With rev-vdW-DF2, we obtain for an ordered monolayer of the thiol C18H38S (R-SH → RS* + ½ H2, R = octadecyl) on clean Ag(111) single-crystal surface (4.63 molecules per square nanometre, with 1 in the computational cell) (remark: not checked against measurements) a work function of the uncoated surface of 4.77 eV.